At the HSEsol level, a two-dimensional crystal of Cr1 S4 Ti1 (P2/m) (thickness of 2 layers) shows a maximum local spin moment of 2.793 μB. At the r2SCAN meta-GGA level, the Ge1 Ni1 Pd1 (100) surface (P4/nmm) (d_slab = 9.0 Å) shows a workfunction of 4.70 eV. According to WC, Ag1 Au1 Cu1 Sn1 (F4̄3m) has an average DOS within approximately ±0.4 eV of the Fermi level of 0.248 states/eV per atom. According to PBE+D3(BJ), a neutral H vacancy (VH) (site 2 of 2) in H4 Mg3 O5 (P3̄m1) (vs. pure elements, 48 atoms/cell) has a formation enthalpy of 2.94 eV. At the GGA-PBEsol level, the As4 Ga5 Sb1 (100) surface (Imm2) (d_slab = 4.1 Å) shows an ionisation energy of 5.17 eV. According to HSE06 hybrid DFT, the C1 Cs1 N1 (010) surface (Amm2) (d_slab = 8.6 Å) has a theoretical energy gap of 6.00 eV. At the PBE+D2 level, a neutral Mo vacancy (site 2 of 4) in Mo4SSe7 (P3m1) (36-atom cell, from the pure elements) (remark: doubtful: it includes the strain energy of another functional's geometry) shows a formation enthalpy of 5.39 eV. According to GGA-PBEsol, a (112̄0) thin film of As1 P1 Si1 Zn1 (thickness ≈ 8 Å, indices referred to the ordered cell, Bi substituted for the outermost As) has an electron affinity (EA) of 4.00 eV.